SnAl$_{3}$V$_{12}$ [Pmmm], neutral vanadium-site vacancy (v$_\text{V}$) (site 1 of 5), 32-atom cell by r2SCAN -> DOS near E$_{F}$ (about ±0.4 eV) 1.161 states/eV per atom
SnTaHfS$_{6}$ [P3m1], fluorine-on-sulfur substitution (F$_\text{S}$) (site 3 of 6), 1 in 24 by rVV10 -> DOS near E$_{F}$ (about ±0.4 eV) 0.350 states/eV per atom